{"formula": "As2BCsRb2", "sg": "C2/c", "xc": "r2SCAN+rVV10", "mean Bader basin volume (Cs) [Å³]": 39.9, "mean Bader basin volume (Rb) [Å³]": 30.7, "mean Bader basin volume (B) [Å³]": 16.3, "mean Bader basin volume (As) [Å³]": 46.2}
{"formula": "HfMgNZr2", "sg": "P4/mmm", "xc": "r2SCAN", "mean Bader basin volume (Mg) [Å³]": 6.5, "mean Bader basin volume (Hf) [Å³]": 25.6, "mean Bader basin volume (Zr) [Å³]": 22.7, "mean Bader basin volume (N) [Å³]": 13.6}
{"formula": "Cr2Pd4Pt3", "sg": "C2/m", "xc": "r2SCAN", "mean Bader basin volume (Cr) [Å³]": 10.1, "mean Bader basin volume (Pd) [Å³]": 15.1, "mean Bader basin volume (Pt) [Å³]": 17.5}
{"formula": "C18H11ClN3O4Re", "sg": "P-1", "xc": "r2SCAN+rVV10", "mean Bader basin volume (Re) [Å³]": 13.8, "mean Bader basin volume (C) [Å³]": 10.1, "mean Bader basin volume (O) [Å³]": 18.6, "mean Bader basin volume (N) [Å³]": 13.5, "mean Bader basin volume (H) [Å³]": 5.7, "mean Bader basin volume (Cl) [Å³]": 29.9}
{"formula": "orthorhombic Cs2CdI4", "sg": "Pnma", "xc": "r2SCAN+rVV10", "mean Bader basin volume (Cs) [Å³]": 42.0, "mean Bader basin volume (Cd) [Å³]": 22.5, "mean Bader basin volume (I) [Å³]": 56.3}
{"formula": "Cu2IrSc8", "sg": "C2/m", "xc": "r2SCAN", "mean Bader basin volume (Sc) [Å³]": 14.1, "mean Bader basin volume (Ir) [Å³]": 42.6, "mean Bader basin volume (Cu) [Å³]": 33.6}
{"formula": "AcCr2NaO8", "sg": "I-4m2", "xc": "r2SCAN", "mean Bader basin volume (Na) [Å³]": 9.0, "mean Bader basin volume (Cr) [Å³]": 7.1, "mean Bader basin volume (Ac) [Å³]": 21.1, "mean Bader basin volume (O) [Å³]": 17.5}
{"formula": "Sr2Pt4Zn3Sn", "sg": "P-4m2", "xc": "r2SCAN", "mean Bader basin volume (Sr) [Å³]": 18.1, "mean Bader basin volume (Pt) [Å³]": 26.0, "mean Bader basin volume (Zn) [Å³]": 14.2, "mean Bader basin volume (Sn) [Å³]": 20.1}
{"formula": "CaZn10Ga2", "sg": "Fmmm", "xc": "r2SCAN", "mean Bader basin volume (Ca) [Å³]": 13.9, "mean Bader basin volume (Zn) [Å³]": 15.7, "mean Bader basin volume (Ga) [Å³]": 17.1}
{"formula": "C8H6Br2CuN2", "sg": "C2/m", "xc": "r2SCAN+rVV10", "mean Bader basin volume (Cu) [Å³]": 11.8, "mean Bader basin volume (C) [Å³]": 9.8, "mean Bader basin volume (N) [Å³]": 12.2, "mean Bader basin volume (H) [Å³]": 5.5, "mean Bader basin volume (Br) [Å³]": 35.2}
{"formula": "AgCu2Pd4", "sg": "R-3m", "xc": "r2SCAN", "mean Bader basin volume (Pd) [Å³]": 15.5, "mean Bader basin volume (Cu) [Å³]": 11.6, "mean Bader basin volume (Ag) [Å³]": 15.2}
{"formula": "silicon monotelluride (SiTe)", "sg": "Cmc21", "xc": "r2SCAN+rVV10", "mean Bader basin volume (Si) [Å³]": 17.9, "mean Bader basin volume (Te) [Å³]": 39.4}